Computed values

[r²SCAN+U] Mn5Fe4O12 [P-1]: formation energy = -1.90 eV atom⁻¹
[r²SCAN+rVV10] BiInS₃ [P2₁/m]: formation energy = -0.55 eV atom⁻¹